{"compound": "Ba2TiRuO6", "space_group": "P4/mmm", "system": "P4/mmm order with 67% unlike pairs", "method": "HSE06", "density of states within about 0.4 eV of the Fermi level [states/eV per atom]": 0.318}
{"compound": "CoIr3", "space_group": "Pm-3m", "system": "+1.2% biaxial strain in the (001) plane", "method": "PBEsol", "density of states within about 0.2 eV of the Fermi level [states/eV per atom]": 1.446, "mean Fermi velocity [10⁵ m/s]": 3.942, "energy relative to the unstrained cell [meV/atom]": 6.941, "mean in-plane stress, positive in tension [GPa]": 6.923}
{"compound": "ZrCo2As2", "space_group": "P-3m1", "method": "PBEsol+DMFT", "theoretical band gap [eV]": 0.0}
{"compound": "lead cobalt tungstate (Pb2CoWO6)", "space_group": "Fm-3m", "method": "PET-OMat-S (machine-learned potential)", "remark": "without LO-TO splitting", "top optical phonon [cm-1]": 799}
{"compound": "Ga4Al2PSb5", "space_group": "R3", "method": "HSE06", "theoretical band gap [eV]": 0.7}
{"compound": "Cs3Cl2Br", "space_group": "P-6m2", "method": "PBEsol", "shear modulus (Hill average) [GPa]": 5.69, "Young's modulus (Hill average) [GPa]": 15.00, "elastic constant C11 [GPa]": 17.89, "elastic constant C12 [GPa]": 11.03, "elastic constant C13 [GPa]": 9.82}
{"compound": "Ti2HfMoC4", "space_group": "C2/m", "system": "on the lattice of Ti2VMoC4", "method": "PBEsol", "bulk modulus [GPa]": 396}
{"compound": "Ta2Ag", "space_group": "Fmmm", "method": "OFR2", "density of states within about 0.2 eV of the Fermi level [states/eV per atom]": 0.675, "mean Fermi velocity [10⁵ m/s]": 4.436}
{"compound": "RbMnS2", "space_group": "I-4m2", "system": "on the lattice of RbMnSe2", "method": "SCAN", "density of states within about 0.2 eV of the Fermi level [states/eV per atom]": 0.568, "mean Fermi velocity [10⁵ m/s]": 2.693, "spin polarisation near the Fermi level [%]": 100, "largest spin moment on one atom [μB]": 3.900}
{"compound": "Ti3C2N", "space_group": "Immm", "method": "PET-OMat-S (machine-learned potential)", "volume [Å³/atom]": 10}
{"compound": "stannite-type copper zinc germanium selenide", "system": "+1% uniaxial strain along [110]", "experiment": "unstrained Cu2ZnGeSe4 (phase not stated): band gap 1.63 eV (direct)", "method": "HISS+SOC", "theoretical band gap [eV]": 1.3}
{"compound": "HfNbCSi", "space_group": "R3m", "method": "rev-vdW-DF2", "remark": "doubtful: it includes the strain energy of another functional's geometry", "energy of formation [eV/atom]": -0.6}